Calculated properties

The reaction Al* + 3 F* + 2 HI(g) → Al vacancy + AlFI2(g) + 2 HF(g) at a top Al atom (originally bonded to 2 O and 2 F) on a-Al2O3 with an areal fluorine density of 7.2×10¹⁴ cm⁻² (cell area 1.11 nm²) was studied in RPBE//r2SCAN+rVV10 (remark: r2SCAN+rVV10 missed its lab check on which materials etch; one patch of a glass that a learned potential made; the surface is metastable, as it has a lower form), where its overall reaction energy, normalized per atom removed equals 2.31 eV.